Calculated properties

At the HSE06 level, substitutional zirconium on the aluminum site next to substitutional zirconium on the aluminum site in corundum (Al2O3) (charge +1, spin 1/2, about D3 symmetry, nucleus: Al with 6 O at 1.83 to 2.01 Å, 3.51 Å from the atom with the most spin, mean of 6 alike) shows a quadrupole coupling constant CQ(²⁷Al) of -3.73 MHz, an electric field gradient asymmetry parameter of 0.74 and a Voronoi atomic spin population ρ of 0.001 electrons.

According to r2SCAN+rVV10, the etch step (*O)2SiF2 + HF(g) + H2O(g) → (*O)SiF3 + *OH + H2O(g) (HF breaking the Si-O back bond, with H2O as the proton's relay; once the site has reacted with 1 HF) on SiO2 (amorphous, F coverage 4.1 nm⁻²) (site: Si, initial bonds: F 1.56 Å, F 1.57 Å, O 1.60 Å, O 1.60 Å, bond broken: 1.60 Å, cell area: 1.45 nm²) (remark: this method missed its lab check on barriers; a barrierless path may exist; a higher saddle may lie on the way; one patch of a glass that a learned potential made; one site of one small amorphous model; the saddle covers only a later part of the step; the surface is metastable, as it has a lower form) has an E(TS) − E(adsorbed reactants) of 0.15 eV, a ΔE‡ measured from the separated reactants of -0.94 eV and an effective barrier (largest energy rise from an earlier to a later state along the pathway, including desorption) of 0.57 eV.

At the ωB97M-V/SMD//B3LYP-D4 level, Sn–O bond rupture of the Sn(OH)3–OIn(OH)2(H2O) cluster by water-solvated HF2⁻ (model for oxides of In, Ga, Zn or Sn, as in IGZO or ITO) (plus 3 explicit H2O, etchant conc. 1 M, route beginning with attachment of the incoming group to the metal) (remark: this method missed its lab check; the metal has fewer neighbors than in many solids, so may react far more easily than its film; the metal may hold too few waters; ωB97M-V's barriers on metals are below measured ones; forms with a further bridge, which can be much lower, were left out) shows a ΔG‡ at 25 °C (maximum rise in G from the reactants or any prior minimum) of 68.6 kJ/mol and a common logarithm of the transition-state theory (TST) rate per bond per second in 1 molar etchant at 25 °C of 0.8.

According to r2SCAN+rVV10 on rescaled r2SCAN geometries, one F atom captured by the Al monovacancy in Ti2AlN (P63/mmc) (remark: not checked against measurements) has a log10 of the vacancy concentration per host atom required to trap 50% of the F at 100 °C of -28.2, a log10 of the vacancy concentration per host atom required to trap 50% of the F at 400 °C of -15.9 and a log10 of the vacancy concentration per host atom required to trap 50% of the F at 800 °C of -10.1.

At the RPBE//rev-vdW-DF2 level, CH3OH* → CH2OH* + H* on Ru(0001) precovered with 5.9 C2H5/nm² (surface cell area 1.02 nm²) (remark: the barrier may be too high, as the path starts above the reactants' lowest state) shows an activation barrier for the back reaction starting from separately adsorbed products of 0.81 eV and an ETS relative to the gas-phase reactant of 1.85 eV.

According to r2SCAN ΔSCF on HSE06 geometries, an O atom (bonded to 3 La at 2.29 to 2.57 Å; 2.2 Å from the defect's centre; 5.2 Å into the amorphous La2O3 from the interface) at an O vacancy (charge +2; 3.5 Å into the amorphous La2O3 from the interface) in a stack of amorphous La2O3 on amorphous HfO2 (remark: atoms' shifts narrowly missed their lab check; one small model of the interface; includes a wider rearrangement of the stack) has an O 1s CLS vs. the same atom with the defect absent of 0.22 eV.

According to r2SCAN on r2SCAN+rVV10 geometries, a C atom (bonded to 3 H and C; one of 4 alike) of intact adsorbed Zr(NEtMe)4 on clean Mo(110) (at a coverage of 0.65/nm²) (remark: a charge-transfer final state, so the main line may lie higher) has a Bader charge of C with the core hole (hole charge included) of -1.12 e and a Bader electron gain ΔN of the adsorbate in response to core ionization (overestimates the transferred charge) of 0.54.

At the HSE06 on r2SCAN geometries level, a Zn atom (bonded to 4 O at 1.95 to 2.07 Å) (the lower in coupling of 2 such) in amorphous In-Zn oxide (In:Zn = 1:1) (defect-free, quenched sample 5) (remark: such values missed their lab check; a learned potential made the glass) shows a nuclear quadrupole coupling constant C_Q of ⁶⁷Zn of -23.7 MHz.

At the r2SCAN+rVV10//rev-vdW-DF2 level, the surface step TiCl_ads → Ti_ads + Cl_ads on Al3Ti(110) (Al-terminated) with 10.7 C per nm² preadsorbed (surface cell area 1.4 nm²) (remark: the same calculation in rev-vdW-DF2 missed its lab check on clean surfaces' barriers; the surface itself rearranges; an adsorbed state may be short-lived; the layer has a lower arrangement that the search missed; may include a further rebuilding of the surface) shows an intrinsic activation energy of the surface step, from the adsorbed reactant of 0.28 eV.

At the harmonic transition-state theory on r2SCAN+rVV10//rev-vdW-DF2 level, the reaction Ir(cod)(Cp)* + O* → Ir(cyclo[CCHCHCHCH])(cod)* + OH* on Ir(211) precovered with 7.7 O per nm² (1.82 nm² cell, cod: 1,5-cyclooctadiene) (remark: the same calculation in rev-vdW-DF2 missed its lab check on clean surfaces' barriers; the barrier may be too low, as DFT didn't follow the whole path; may be too fast, as any rise to the separated fragments isn't counted) shows a base-10 logarithm of the per-site forward rate constant in s⁻¹ at 200 °C and unit coverages of 5.9, a base-10 logarithm of the per-site forward rate constant in s⁻¹ at 300 °C and unit coverages of 7.2 and a base-10 logarithm of the per-site forward rate constant in s⁻¹ at 400 °C and unit coverages of 8.0.

According to PBEsol on HSE06 geometries, an O vacancy with added H (charge +3; 0.9 Å into the amorphous HfO2 from the interface; nearest its centre are H at 0.0 Å, O at 1.0 Å and O at 2.3 Å) in a stack of amorphous SiO2 with an amorphous HfO2 overlayer (remark: atoms' shifts narrowly missed their lab check; one small model of the interface; includes a wider rearrangement of the stack; atoms move off their sites; the passivant doesn't stay bonded at the defect) has an initial-state contribution to the defect-induced O 1s binding-energy shift of an atom 1.0 Å from the defect's center of 1.30 eV, an initial-state contribution to the defect-induced O 1s binding-energy shift of an atom 2.3 Å from the defect's center of 0.81 eV, an initial-state contribution to the defect-induced Hf 4f binding-energy shift of an atom 2.7 Å from the defect's center of 0.68 eV, an initial-state contribution to the defect-induced Hf 4f binding-energy shift of an atom 2.8 Å from the defect's center of 0.36 eV, an initial-state contribution to the defect-induced O 1s binding-energy shift of an atom 2.8 Å from the defect's center of 0.49 eV and an initial-state contribution to the defect-induced Hf 4f binding-energy shift of an atom 2.9 Å from the defect's center of 0.54 eV.

At the rev-vdW-DF2 level, the reaction SiCl4* → SiCl3* + Cl* on Ni-terminated δ-Ni2Si(100) (axes b < a < c) precovered with 5.7 Cl per nm² (surface cell area 1.05 nm²) (remark: this method missed its lab check on clean surfaces' barriers; DFT didn't follow the whole path) shows an intrinsic activation energy of the surface step, from the adsorbed reactant of 0.71 eV.

At the PBE0-D3(BJ) on r2SCAN+rVV10 geometries level, the reaction Si-CH3 + CH3OH → Si-OCH3 + CH4 of one molecule with one Si-CH3 bond in organosilicate glass (SiCOH) in porous form (methyl:Si = 2:3, cell formula Si27C18O45H54) (one bond chosen as representative, 1.84 Å long, coordination 3 O + 1 C at the attacked Si and 3 H + 1 Si at the leaving C, angles to the bond at that C 111°, 111°, 111°) (remark: barely checked against measurements; the glass is a bond-switching model; probably about 0.2 eV too low, to judge by coupled cluster on molecules) shows a transition state energy ETS (referenced to the free gas and pristine glass) of 1.79 eV and an energy barrier relative to the most stable pre-reaction complex at the bond of 2.26 eV.

According to r2SCAN ΔSCF on r2SCAN+rVV10 geometries, a surface Co atom (bonded to 7 Si, and to I of the adsorbate; 0.5 Å below the adsorbate-free surface's top heavy atom) beside reacted HfI4 (split into HfI3 (on Co and Si) and I (on Co and Si)) on clean CoSi2(111) surface with Si–Co–Si trilayer termination (at a coverage of 0.91/nm²) (remark: its lab check passed, but had no case like this; other products may be lower) has a Co 2p3/2 binding energy shift relative to the substrate peak of -0.23 eV, an initial-state contribution to the Co 2p3/2 core-level shift relative to the substrate peak of -0.10 eV and a core-hole screening contribution to the Co 2p3/2 BE shift relative to the substrate signal of -0.13 eV.

At the G0W0@ωB97X-D3(BJ)//ωB97X-D3(BJ) level, gaseous CoCp(chd) (name: (1,3-cyclohexadiene)(cyclopentadienyl)cobalt) (remark: not checked against measurements) shows a binding energy of occupied level 7 counted down from the HOMO, degenerate levels counted once of 9.2 eV, a binding energy of occupied level 8 counted down from the HOMO, degenerate levels counted once of 10.8 eV, a binding energy of occupied level 9 counted down from the HOMO, degenerate levels counted once of 11.6 eV, a binding energy of occupied level 10 counted down from the HOMO, degenerate levels counted once of 12.3 eV, a binding energy of occupied level 11 counted down from the HOMO, degenerate levels counted once of 13.0 eV and a binding energy of occupied level 12 counted down from the HOMO, degenerate levels counted once of 13.4 eV.

At the optB86b-vdW on r2SCAN geometries level, La migration by the vacancy mechanism in TaSi2 (P6222) (on Si's site, paired with a vacancy of Si, rich limits set by the pure elements or spontaneous vacancies, ignoring other compounds) (remark: the same calculation in r2SCAN missed its lab check; diffusion in real samples may be far faster) shows an activation energy for diffusion including vacancy formation in the tantalum-rich limit of 1.34 eV and an activation energy for diffusion including vacancy formation in the silicon-rich limit of 2.02 eV.

At the r2SCAN-D4/SMD//B3LYP-D4 with 12 explicit outer waters level, the one-electron reduction of aqueous [VCl5(H2O)] to [VCl5(H2O)]⁻ (remark: the method's mean absolute error on like measurements is 0.30 V; a species often fell apart among outer waters) shows an E° vs SHE of 1.65 V.

At the r2SCAN on HSE06 geometries level, substitutional scandium on the hafnium site next to substitutional lanthanum on the zirconium site in ordered Hf0.5Zr0.5O2 (Pc) (polar orthorhombic phase, Hf and Zr in alternate (001) planes, charge -1, spin 1/2, about C1 symmetry, nucleus: Hf with 7 O at 2.03 to 2.26 Å, 3.98 Å from the atom with the most spin) (remark: this charge is never the stable one) shows a Voronoi atomic spin population ρ of 0.006 electrons.

At the PBEsol level, Ruddlesden-Popper-type Sr4Ti3O10 in which Sr is partly replaced by La and Na (2 and 2, respectively, per 2 formula units) (lowest arrangement found, stress-free, space group Pc, the ideal Ruddlesden-Popper cell's axes a ≤ b, single domain at 0 K and fixed strain) (remark: the same calculation in r2SCAN+rVV10 missed its lab check; the Ruddlesden-Popper cell can't hold tilts that may lower it; the cell is polar, so this may be a frozen ferroelectric's response; its symmetry isn't settled) shows a lowest principal value of the static dielectric constant κ of 21.7, a median eigenvalue of the static permittivity tensor εs of 110 and an ε_static (largest eigenvalue) of 148.

According to r2SCAN on r2SCAN+rVV10 geometries, a free-standing (101) film of 6 cation layers cut from tetragonal (P42/nmc) Hf0.5Zr0.5O2 (indexed on a 3.6 × 3.6 × 5.2 Å cell, Hf and Zr in alternate planes, bare, doped with 1 Mg for Hf and 1 O vacancy per 45 Å² cell, dopants in the second cation layer) (remark: not checked against measurements; the doped film is only metastable) has an E_sol(Mg), rock-salt MgO consumed, monoclinic HfO2 released of 0.010 eV per Mg and a ΔE_vac(doped) − ΔE_vac(undoped) with ΔE_vac taken as dopant-side face minus far face of -0.99 eV.

According to r2SCAN, the O atom (of those within 4 Å) whose 1s level changes most at an O vacancy holding one H (charge +1) in amorphous In-Ga oxide (In:Ga = 2:1) (remark: such values missed their lab check; a learned potential made the glass; some sites aren't minima in HSE06; some sites include a lasting rearrangement of the glass) has a ¹⁷O C_Q magnitude (mean of the 8 sites with 3 In and 1 Ga neighbors) of 2.65 MHz and an average absolute quadrupolar coupling constant C_Q of O-17, 3 sites bonded to 4 In of 2.57 MHz.

According to r2SCAN+rVV10, monolayer puckered GeS (free-standing) containing Si_Ge (remark: an unsure charge correction; such values missed their lab check) has a transition level (0/2-) above Ev of 2.28 eV, a transition level (0/2-) below Ec of -0.30 eV and an ε(0/-2) − E_vac of -3.05 eV.

At the RPBE//rev-vdW-DF2 level, dissociation of adsorbed SiH3Cl into SiH3* and Cl* on Si-terminated NbSi2(10-12) bearing 7.8 CH3 per nm² (surface cell area 1.53 nm²) (remark: the surface itself rearranges; the layer rearranges into a higher form than its reference, and a lower one may exist; the barrier may be too high, as the path starts above the reactants' lowest state; may include a further rebuilding of the surface; the barrier may be too low, as DFT didn't follow the whole path) shows an activation barrier for the back reaction starting from separately adsorbed products of 1.24 eV.

At the transition-state theory on r2SCAN+rVV10 with PBEsol's prefactor level, a single Bi atom adsorbed at the B step edge (triangular microfacet) of Hf(0001) (remark: this method missed its lab check on barriers; the slab's magnetism may be an artefact; the prefactor is assumed, and may be tenfold off) shows a Γex per path for step descent at 25 °C of 3.7e+08 s⁻¹, a Γex per path for step descent at 100 °C of 1.8e+09 s⁻¹, a Γex per path for step descent at 250 °C of 1.1e+10 s⁻¹ and a Γex per path for step descent at 400 °C of 3.1e+10 s⁻¹.

According to RPBE//r2SCAN+rVV10, the reaction I(g) → I(surface) on initially clean Si(100)-p(2×2) with buckled dimers after adsorption of 5.1 I atoms per nm² (1.18 nm² surface cell) (remark: r2SCAN+rVV10 missed its lab check on metals) has a cumulative average reaction energy up to this coverage, starting from zero of -2.42 eV.

At the HSEsol level, substitutional magnesium on the silicon site next to substitutional beryllium on the silicon site in 4H-SiC (global-minimum configuration found for each charge state) (remark: not checked against measurements) shows a P_min (q = 0), lowest principal value of the elastic dipole tensor Pij (P > 0 for expansion) of -2.8 eV, a second-largest principal component of the elastic dipole tensor for charge state 0 (positive if the defect expands the lattice) of 11.3 eV and a largest principal value of the elastic dipole tensor in charge state 0 (positive for lattice expansion) of 13.9 eV.

According to r2SCAN+rVV10, a loss peak (mostly the O-H stretch of weakly hydrogen-bonded OH bonded to two Hf; the higher in wavenumber of 2 such) in the infrared difference spectrum (after less before, reacting groups only, field normal to the surface, 20 cm-1 line width) of the step O-H* + O-HfCl3* → (O)2HfCl2* + HCl (earlier: HfCl4 binds at O-H and loses Cl as HCl) on amorphous HfO2 surface model (OH coverage = 6.7 nm⁻²) (cell area 1.2 nm²) (remark: such values missed their lab check in r2SCAN+rVV10; one small patch, and a learned potential made the glass; the product may have lower forms) has a harmonic frequency of 3750 cm⁻¹.

According to r2SCAN, a Ga atom (bonded to 4 O; to 5 O without the defect; 2.36 Å from the defect) at an O vacancy (charge +2; the missing O was bonded to 2 Ga and 1 Zn; nearest metals Ga at 2.1 Å, Ga at 2.4 Å, Ga at 2.8 Å, Ga at 3.0 Å and Zn at 3.2 Å) in amorphous In-Ga-Zn oxide (In:Ga:Zn = 1:4:1) (remark: such values missed their lab check; a learned potential made the glass) has a ⁷¹Ga NMR quadrupolar coupling parameter C_Q of 21.7 MHz and a quadrupolar asymmetry parameter ηQ of 0.83.

According to HSE06, a vacant aluminum site next to substitutional yttrium on the aluminum site in wurtzite AlN (P63mc) (charge -2, spin 1/2, about Cs symmetry, nucleus: N with 3 Al at 1.80 to 1.82 Å, 3.44 Å from the atom with the most spin, mean of 2 alike) has a local p-channel spin population (PAW-sphere projection) of 0.011 electrons.

According to r2SCAN+rVV10, a free-standing (001) slab of polar orthorhombic (Pca21) ZrO2 with 6 cation layers (c as the polar axis, 1×2 supercell of area 53 Å², positive and negative faces capped with 2 OH⁻ and 2 H⁺ respectively, 1 Zr replaced by Ti in the cation layer nearest the positive face) (remark: not checked against measurements) has an average change in bond vectors upon doping, cation layer 1 counted from the polarization-positive face of 0.10 angstrom, an average change in bond vectors upon doping, cation layer 2 counted from the polarization-positive face of 0.04 angstrom, an average change in bond vectors upon doping, cation layer 3 counted from the polarization-positive face of 0.01 angstrom, an average change in bond vectors upon doping, cation layer 4 counted from the polarization-positive face of 0.01 angstrom, an average change in bond vectors upon doping, cation layer 5 counted from the polarization-positive face of 0.00 angstrom and an average change in bond vectors upon doping, cation layer 6 counted from the polarization-positive face of 0.00 angstrom.

According to r2SCAN ΔSCF on r2SCAN+rVV10 geometries, a Cl atom (in Cl4Ta; bonded to Ta, and to Al of the surface; one of 2 alike) of the adsorbed product of the step TaCl5 → TaCl4* + Cl* on clean Al(111) (at a coverage of 0.91/nm²) (remark: its lab check passed, but had no case like this; the product may have lower forms) has a binding energy of the Cl 2p3/2 photoemission line (zero at the Fermi level, calibrated using one measured line) of 199.10 eV.

According to CCSD(T)//ωB97X-D3(BJ), the gas-phase dissociative ionization e⁻ + Htriaz → CH3CHNNNHCH(CH3)2⁺ + CH3 + 2 e⁻ (parent molecule: 1,3-diisopropyltriazene) has a thermochemical threshold Eth(0 K) of 9.21 eV.